Formula & Space group & Functional & Remark & Formation enthalpy [eV atom⁻¹] \\
\hline
ZrNb$_{2}$MoSi$_{4}$ (zirconium niobium molybdenum silicide) & R$\bar{3}$m & r²SCAN & - & -0.24 \\
PtVS$_{3}$Se & Pm & DFT-LDA & doubtful: it includes the strain energy of another functional's geometry & -0.64 \\